Calculated properties

crystal & functional & remark & result \\
\hline
crystalline Zr on HfO₂, with 2 O/nm² at the interface & DFT-r2SCAN & a learned potential made the glass & work function of the metal surface exposed by separating the interface 3.765 eV; work of separation with slabs frozen at the interface geometry 3.963 J m⁻² \\
Nb₃Be on Al₂O₃ & DFT-r2SCAN & a learned potential made the glass & work function of the metal surface exposed by separating the interface 3.836 eV; work of separation with slabs frozen at the interface geometry 2.826 J m⁻² \\
crystalline Hf3Mo on amorphous Al2O3 & DFT-r2SCAN & a learned potential made the glass & work function of the metal surface exposed by separating the interface 4.035 eV; work of separation with slabs frozen at the interface geometry 3.884 J m⁻² \\
Sn₃Hf on ZrO₂ & DFT-r2SCAN & a learned potential made the glass & work function of the metal surface exposed by separating the interface 3.937 eV; work of separation with slabs frozen at the interface geometry 1.421 J m⁻² \\
crystalline HfN on amorphous HfO2 & DFT-r2SCAN & a learned potential made the glass & work function of the metal surface exposed by separating the interface 4.762 eV; work of separation with slabs frozen at the interface geometry 1.144 J m⁻² \\
crystalline AlCr on Al₂O₃, with 7 O/nm² at the interface & DFT-r2SCAN & a learned potential made the glass & work function of the metal surface exposed by separating the interface 4.338 eV; work of separation with slabs frozen at the interface geometry 2.631 J m⁻² \\
Al₃Co on HfO₂ & DFT-r2SCAN & a learned potential made the glass & work function of the metal surface exposed by separating the interface 4.094 eV; work of separation with slabs frozen at the interface geometry 1.867 J m⁻² \\
crystalline VN on Al₂O₃, with 7 O/nm² at the interface & DFT-r2SCAN & a learned potential made the glass & work function of the metal surface exposed by separating the interface 6.493 eV \\
crystalline W3TiN4 on amorphous HfO2 with 4.5 O/nm² between them & DFT-r2SCAN & a learned potential made the glass & work function of the metal surface exposed by separating the interface 5.916 eV \\
Pd₃Mn on Al₂O₃ & DFT-r2SCAN & a learned potential made the glass & work function of the metal surface exposed by separating the interface 4.705 eV; work of separation with slabs frozen at the interface geometry 1.131 J m⁻² \\
largely disordered Mg on HfO₂, with 2 O/nm² at the interface & DFT-r2SCAN & a learned potential made the glass & work function of the metal surface exposed by separating the interface 3.785 eV; work of separation with slabs frozen at the interface geometry 2.595 J m⁻² \\
largely disordered Ba₃Ni on HfO₂, with 4.5 O/nm² at the interface & DFT-r2SCAN & a learned potential made the glass & work function of the metal surface exposed by separating the interface 2.564 eV \\
MgPt on amorphous HfO2 & DFT-r2SCAN & a learned potential made the glass & work function of the metal surface exposed by separating the interface 3.522 eV; work of separation with slabs frozen at the interface geometry 2.286 J m⁻² \\
Mg₃Mo on HfSiO₄ & DFT-r2SCAN & a learned potential made the glass & work function of the metal surface exposed by separating the interface 3.380 eV \\
crystalline HfWN2 on amorphous ZrO2 with 2 O/nm² between them & DFT-r2SCAN & a learned potential made the glass & work function of the metal surface exposed by separating the interface 4.911 eV; work of separation with slabs frozen at the interface geometry 4.459 J m⁻² \\
largely disordered LuY on HfO₂ & DFT-r2SCAN & a learned potential made the glass & work function of the metal surface exposed by separating the interface 3.025 eV; work of separation with slabs frozen at the interface geometry 4.563 J m⁻² \\
Be₃Cu on HfO₂ & DFT-r2SCAN & a learned potential made the glass & work function of the metal surface exposed by separating the interface 4.152 eV; work of separation with slabs frozen at the interface geometry 3.104 J m⁻² \\
CdTa on HfO₂ & DFT-r2SCAN & a learned potential made the glass & work function of the metal surface exposed by separating the interface 3.828 eV; work of separation with slabs frozen at the interface geometry 0.933 J m⁻² \\
crystalline Pt3Ni on amorphous Al2O3 with 2 O/nm² between them & DFT-r2SCAN & a learned potential made the glass & work function of the metal surface exposed by separating the interface 5.926 eV; work of separation with slabs frozen at the interface geometry 1.535 J m⁻² \\
crystalline TiAlC₂ on ZrO₂, with 4.5 O/nm² at the interface & DFT-r2SCAN & a learned potential made the glass & work function of the metal surface exposed by separating the interface 5.289 eV \\
Al3Ta on amorphous Al2O3 & DFT-r2SCAN & a learned potential made the glass & work function of the metal surface exposed by separating the interface 4.211 eV; work of separation with slabs frozen at the interface geometry 1.604 J m⁻² \\
crystalline TaN on HfSiO₄, with 2 O/nm² at the interface & DFT-r2SCAN & a learned potential made the glass & work function of the metal surface exposed by separating the interface 5.682 eV; work of separation with slabs frozen at the interface geometry 1.426 J m⁻² \\
crystalline Ir₃Tc on ZrO₂ & DFT-r2SCAN & a learned potential made the glass & work function of the metal surface exposed by separating the interface 5.349 eV; work of separation with slabs frozen at the interface geometry 1.717 J m⁻² \\
largely disordered La₃Pt on ZrO₂ & DFT-r2SCAN & a learned potential made the glass & work function of the metal surface exposed by separating the interface 2.721 eV; work of separation with slabs frozen at the interface geometry 4.455 J m⁻² \\